Calculated properties

DFT (PBEsol) predicts that InGa₄Al₂Sb₇ (R3m) has a formation energy of -0.10 eV/atom.

PET-OMAD-S (machine-learned potential) gives Pt₃Pd₂In (Fddd) a bulk modulus of 206 GPa.